Calculated properties

crystal	space group	functional	remark	formation energy from the elements [eV per atom]
In2Ga3N2As3	Imm2, No. 44	PBE	-	-0.05
LiCoAs	P4/nmm, No. 129	LDA	doubtful: it includes the strain energy of another functional's geometry	-0.55
Ru2Cu3Al5	C2/m, No. 12	BLYP	doubtful: it includes the strain energy of another functional's geometry	-0.39
Zr2TiNb3	P-6m2, No. 187	LAK	doubtful: it includes the strain energy of another functional's geometry	0.23